{"compound": "A15 V3Ge", "space_group": "Pm-3n", "system": "on the r2SCAN structure", "method": "RPA", "formation energy per atom [eV per atom]": -0.38, "measured": "formation enthalpy = -141.2 kJ/mol, or -0.3659 eV/atom (cubic, 298 K)"}
{"compound": "B20 RuGe", "space_group": "P2_13", "method": "r²SCAN", "formation energy per atom [eV per atom]": -0.27}
{"compound": "cubic Nd3Te4", "space_group": "I-43d", "method": "rVV10", "formation energy per atom [eV per atom]": -1.39}
{"compound": "cubic Cs2KMnF6", "method": "HSE", "formation energy per atom [eV per atom]": -2.90}